| compound | space group | system | theory | remark | result |
|---|---|---|---|---|---|
| Ba4 Bi3 K1 Sr3 Te3 | P21/m | (101) slab | r2SCAN+rVV10 | - | ionization potential 2.98 eV |
| intermetallic TiW2Au | P42/mmc | (210) slab | DFT (r2SCAN) | - | surface energy 2.62 J/m2 |
| Cs2BiS2 | Pc | - | hybrid DFT (HSE06) | - | calculated smallest valence-to-conduction band separation at the same k-point 2.29 eV |
| potassium silver bismuth telluride K4AgBiTe | R3m | - | r2SCAN+rVV10 | - | magnetic moment per atom 0.00 μ_B/atom |
| cesium niobium oxide CsNb8O14 | C2/m | - | DFT (r2SCAN) | - | modulus of elasticity in shear 106 GPa; E-modulus 265 GPa |
| tantalum niobium carbide Ta2NbC3 | Cmcm | - | DFT (r2SCAN) | - | E_f -0.69 eV/atom |
| intermetallic Nb8Mo2Co2Pt3 | Pm | - | DFT (r2SCAN) | - | magnetic moment per atom 0.00 μ_B/atom |
| rubidium iridium platinum silicide Rb2Ir3Pt7Si5 | C2 | - | DFT-PBEsol | - | E_f -0.38 eV/atom |
| ordered Sr0.2Ca0.8O | I4/m | - | hybrid DFT (HSE06) | - | calculated electronic band gap 5.17 eV |
| In2 N7 P3 | C2/c | - | hybrid DFT (HSE06) | - | calculated electronic band gap 2.29 eV |
| intermetallic Ba3Mg4Ir4 | I4/mmm | - | r2SCAN+rVV10 | - | mean atomic volume 23.3 Å3/atom |
| tin telluride SnTe3 | P4/mmm | (114) slab | r2SCAN+rVV10 | - | work function 4.70 eV |
| Cu2ZnSiSe4 (copper zinc silicon selenide) | I-42m | H interstitial defect | r2SCAN, against HSE06's band edges | - | donor level below the CBM 0.82 eV; defect acceptor level above the valence band edge 0.74 eV; ionization energy of the deepest defect level, measured from the nearer band edge 0.74 eV; E_f(H_i⁺, E_F = E_VBM) 1.23 eV |
| BiFeO4 | I41md | (310) surface | r2SCAN+U+rVV10 | may be polar | surface energy 1.31 J/m2 |
| L21 Ru2HfSn | - | (111) slab | DFT (r2SCAN) | - | surface energy 2.71 J/m2 |
| cesium silver phosphide Cs5AgP2 | P63/mmc | - | r2SCAN+rVV10 | - | E_f -0.40 eV/atom |
| strontium lanthanum oxide Sr2La2O5 | R-3m | - | DFT (r2SCAN) | - | E_f -3.35 eV/atom |
| Y3Co13B2 | P6/mmm | - | DFT (r2SCAN) | - | mass density 7.60 g/cm^3; formation energy with respect to competing phases 52 meV/atom; cohesive energy per atom 4.95 eV/atom; total density of states (TDOS) at E_F 0.91 per eV per atom |
| O6 Si1 Sr2 Ti1 | Fm-3m | - | hybrid DFT (HSE06) | - | calculated smallest valence-to-conduction band separation at the same k-point 3.95 eV; calculated band gap with SOC 3.93 eV |
| LaBi2O4I | P4/mmm | - | r2SCAN+rVV10 | - | calculated smallest valence-to-conduction band separation at the same k-point 2.07 eV |
| Mg2 P2 Se6 | R-3 | - | r2SCAN+rVV10 | - | bulk modulus B 28 GPa |
| NdCuTe2 | P21/c | - | r2SCAN+rVV10 | - | mass density 7.17 g/cm^3; formation energy with respect to competing phases 35 meV/atom |
| S1 Se1 Zr1 | F-43m | - | r2SCAN+rVV10 | - | bulk modulus B 44 GPa |
| titanium cadmium nitride Ti2CdN | R-3m | - | DFT (r2SCAN) | - | mean atomic volume 14.3 Å3/atom |
| FeRh | P4/nmm | (001) surface | DFT (r2SCAN) | - | surface energy 1.92 J/m2 |
| intermetallic CsMgBi | Pnma | (101) slab | r2SCAN+rVV10 | - | ionization potential 2.39 eV |
| ThPd5Cd2 | I4/mmm | - | RPBE | on (001) | PZC (RPBE) -0.97 V; double-layer capacitance (RPBE) 23.5 μF/cm² |
| gallium aluminum antimonide GaAl6Sb7 | P63 | - | r2SCAN+rVV10 | - | formation energy with respect to competing phases 9 meV/atom |
| LiNiAu6 | Pmmm | - | DFT (r2SCAN) | the magnetic order is undecided | max. atomic moment 0.86 μB; μ_0M_s 0.02 T; absolute DOS spin polarization at E_F 2 %; min(E_non-FM) − E_FM -16 meV per magnetic atom |
| Nb3 O19 P3 Ti2 | P2/c | - | DFT (r2SCAN) | - | calculated electronic band gap 2.60 eV |
| In1 Mg13 Se7 Te7 | R3 | - | HSEsol | - | E_f -1.12 eV/atom |
| TiSb2 (titanium diantimonide) | Pnma | - | r2SCAN+rVV10 | - | modulus of elasticity in shear 56 GPa; E-modulus 140 GPa |